DFT results

ordered Mg0.2Cd0.8S [R3m] / r2SCAN+rVV10 shifted to the HSE06 gap / computed onset energy in excess of the band gap Eg: 0.03 eV / optical absorption edge at 10 μm⁻¹ (direct transitions only): 3.64 eV / direct optical absorption coefficient α at λ = 589 nm: 0.00 per μm / ideal PCE at 0.5 μm absorber thickness (direct transitions only): 13.7 %
Y4CuAg3 [P4/mmm] / r²SCAN / ⟨q_Bader⟩(Y): 1.57 e / ⟨q_Bader⟩(Cu): -1.58 e / ⟨q_Bader⟩(Ag): -1.56 e
Y6IrTe5 [C2/m] / r2SCAN+rVV10 / B0: 55 GPa
SrMn5As3 [Cmcm] / r²SCAN / formation enthalpy: -0.54 eV per atom
Ba2YMnTe5 [Cmc21] / r2SCAN+rVV10 / ⟨q_Bader⟩(Ba): 1.40 e / ⟨q_Bader⟩(Y): 1.85 e / ⟨q_Bader⟩(Mn): 0.88 e / ⟨q_Bader⟩(Te): -1.11 e
CH3Cl3Te [P2_1/c] / r2SCAN+rVV10 / electron effective mass along a direction 9° from [100]: 0.76 m_0 / effective electron mass in the b direction: 1.4 m_0 / electron m* at 9° relative to the a–b plane normal: 3.3 m_0
La4Sn2N [I4/mmm] / r²SCAN / formation enthalpy: -1.07 eV per atom
MgPt5Bi [P4/mmm] / r²SCAN / Fermi-level DOS including spin-orbit effects: 0.48 per eV per atom
GdCuOSe [P4/nmm] / r²SCAN / Cu NQCC (absolute value): 2.34 MHz / highest Cu NQR frequency: 1.17 MHz / electric field gradient Vzz at O: 0.79 ×10²¹ V/m² / O quadrupolar asymmetry parameter ηQ: 0.00 / O NQCC (absolute value): 0.490 MHz / highest O NQR frequency: 0.147 MHz
NaAuBr4 [P2_1/c] / r2SCAN+rVV10 / conduction-band effective mass at 10° from the c axis: 0.62 m_0 / electron effective mass m* along a direction tilted 10° from the reciprocal axis a*: 0.80 m_0 / effective electron mass in the b direction: 3.0 m_0
Li2CrPoO6 [R3] / r²SCAN / hole effective mass mh* in the (001) plane: 4.8 m_0 / mh* (∥ c): 4.4 m_0
BaAgCu2Cl6 [P-1] / r2SCAN+U+rVV10 / ⟨q_Bader⟩(Ag): 0.75 e / ⟨q_Bader⟩(Ba): 1.63 e / ⟨q_Bader⟩(Cu): 0.73 e / ⟨q_Bader⟩(Cl): -0.64 e
C12H14Br2N2O4Zn [P-1] / r2SCAN+rVV10 shifted to the HSE06 gap / optical absorption edge at 1 μm⁻¹ (direct transitions only): 4.24 eV / computed onset energy in excess of the band gap Eg: 0.04 eV / optical absorption edge at 10 μm⁻¹ (direct transitions only): 4.54 eV / direct optical absorption coefficient α at λ = 589 nm: 0.00 per μm / ideal PCE at 0.5 μm absorber thickness (direct transitions only): 0.0 %
Sr2AgIn4Ga3 [P-4m2] / r²SCAN / number of 4s electrons per gallium atom in filled states: 1.2 / DOS-weighted average of E − EF over occupied Ga 4s states: -6.50 eV / number of 4p electrons per gallium atom in filled states: 2.4 / DOS-weighted average of E − EF over occupied Ga 4p states: -2.93 eV
Ca3LaTe4 [Cmmm] / r2SCAN+rVV10 / mean atoms-in-molecules (AIM) basin volume for Ca: 14.8 Å³ / mean atoms-in-molecules (AIM) basin volume for La: 24.4 Å³ / mean atoms-in-molecules (AIM) basin volume for Te: 47.3 Å³
Ba3Ta2S8 [R-3m] / r2SCAN+rVV10 / electric field gradient Vzz at Ta: -7.24 ×10²¹ V/m² / Ta quadrupolar asymmetry parameter ηQ: 0.00 / Ta NQCC (absolute value): 555 MHz / highest Ta NQR frequency: 119 MHz
Ni21Sn2B6 [Fm-3m] / r2SCAN+SOC / total spin magnetisation (μ₀M_spin): 0.06 T
Yb3Re2O10 [C2/m] / r²SCAN / ⟨q_Bader⟩(Yb): 2.08 e / ⟨q_Bader⟩(Re): 2.72 e / ⟨q_Bader⟩(O): -1.17 e
Y2Zn16Si [R3m] / r²SCAN / electric field gradient Vzz at Si: -5.08 ×10²¹ V/m² / Si quadrupolar asymmetry parameter ηQ: 0.00
AgBi5Se8 [F-43m] / r2SCAN+rVV10 / atomic volume: 31.1 Å^3/atom
Na2CoPd2O6 [C2/m] / r2SCAN+U / formation enthalpy: -1.17 eV per atom
Sr2ScSbO6 [C2/m] / r²SCAN / distance to the convex hull: 0.0 meV atom⁻¹ / atomisation energy per atom: 5.68 eV per atom / density: 5.58 g/cc / formation energy with SOC: -2.960 eV per atom; vs experimental value: Sr2ScSbO6 (tetragonal): density 5.49 g/cm³
Rb3HgGe2Br9 [P-3m1] / r2SCAN+rVV10 / average electron effective mass: 0.18 m_0
SbO2F [Pnna] / r2SCAN shifted to the HSE06 gap / long-wavelength refractive index: 1.77 / electronic dielectric constant: 3.13 / refractive index at a wavelength of 589 nm: 1.80 / long-wavelength birefringence: 0.128 / Δn(589 nm): 0.129 / Abbe's number: 31